Computed values

formula	space group	system	theory	remark	result
bismuth monotelluride	Fm3̄m	under biaxial strain of +1.5% in the (001) plane, other dimensions fixed	OFR2	-	mean density of states in a window of roughly ±0.2 eV centred on EF 0.818 states/eV per atom; average electron speed at the Fermi level 11.26 10⁵ m/s; E_strain 6.527 meV per atom; mean biaxial stress (tension positive) 1.995 GPa
CaMgAg₃AuIn₂	R3m	R3m atomic arrangement with 50% mixed pairs	r²SCAN	doubtful: it includes the strain energy of another functional's geometry	ΔEf -0.31 eV atom⁻¹
TcPt₃O₆	Cmmm	(010) plane strained biaxially by +1.5%	AM05	doubtful: the result may owe much to the strain of another method's geometry	mean density of states in a window of roughly ±0.2 eV centred on EF 0.422 states/eV per atom
Hf₂Ti₄NiSb	Pm	-	PBEsol	-	atomic volume 17.1 A^3/atom
RuPdSi	P4/nmm	with the lattice vectors of CoPdSi	MS-PBEl	-	mean density of states in a window of roughly ±0.2 eV centred on EF 0.872 states/eV per atom
Hg₂InBi₅	Cm	-	PET-OMat-S (machine-learned potential)	doubtful: it relaxed to a cell whose proportions differ from the given one's by over 8%	atomic volume 31.8 A^3/atom
NaFe₂BiO₆	R3	non-spin-polarized	HLE17	-	mean density of states in a window of roughly ±0.2 eV centred on EF 1.427 states/eV per atom
YScTi4Co2	Pm	-	PBEsol	-	mean density of states in a window of roughly ±0.2 eV centred on EF 1.277 states/eV per atom
HfSn₄S₄Se₆	P3m1	(0001) plane strained biaxially by +1%	LDA	-	atomic volume 23.4 A^3/atom
Li3AgAl4O8	R-3m	-	HSE06	-	electron effective mass m* 0.69 m0
CeAu2P2	I4/mmm	-	LDA	-	computed bandgap energy 0.00 eV
Mg₂Y₃Al	P3̄m1	with the lattice vectors of Mg₂Y₃In	MGGAC	-	mean density of states in a window of roughly ±0.2 eV centred on EF 0.703 states/eV per atom
Y₂Ni₂Sn	Immm	-	r²SCAN	-	atomic volume 19.8 A^3/atom
Ca₄ZnCu₅Ga₂	Amm2	-	HISS	-	computed bandgap energy 0.00 eV
Pb2BiNbO6	C2/m	-	WC	-	electron effective mass m* 0.44 m0
AgFe2SbTe4	I-42m	-	SevenNet-l3i5 (machine-learned potential)	not the ground state; doubtful: it relaxed to a cell whose proportions differ from the given one's by over 8%	G_VRH 5.23 GPa; modulus of elasticity (Hill average) 15.02 GPa; C11 47.41 GPa; C12 31.11 GPa; C13 33.72 GPa; C33 58.29 GPa
KAgHgS₂	C2/m	(010) plane strained biaxially by +3%	mBJ	-	electron effective mass m* 0.41 m0
rock-salt mercury(II) selenide	-	-	r2SCAN+D3(BJ)-ATM	-	mean density of states in a window of roughly ±0.2 eV centred on EF 0.491 states/eV per atom; average electron speed at the Fermi level 6.277 10⁵ m/s
Hf₄TiS₄Se₆	P3m1	-	rev-vdW-DF2	-	ΔEf -1.45 eV atom⁻¹
LuIn₂BiTe₄	P2/m	with the lattice vectors of LaIn₂BiTe₄	r²SCAN	-	G_VRH 17.03 GPa; modulus of elasticity (Hill average) 41.24 GPa; Poisson's ratio (Hill) 0.211; longitudinal wave speed cL in a polycrystal 2.674 km s⁻¹; S-wave velocity of the polycrystalline material 1.618 km s⁻¹; Debye temperature ΘD from the average sound velocity 161.5 K
carbon bisulfide	Cmce	at 1.5 GPa	r2SCAN+rVV10	-	electron effective mass m* 1.09 m0
Mg₂Sc₆O	Fm3̄m	(001) plane strained biaxially by -3.6%	PBEsol	-	mean density of states in a window of roughly ±0.2 eV centred on EF 1.175 states/eV per atom; E_strain 20.94 meV per atom; mean biaxial stress (tension positive) -4.601 GPa
caesium uranate	I4/mmm	-	PBEsol	-	atomic volume 20.2 A^3/atom
Hg₃Zn₃SSe₅	P3m1	-	PET-MAD-S 1.6 (machine-learned potential)	-	compression modulus 54 GPa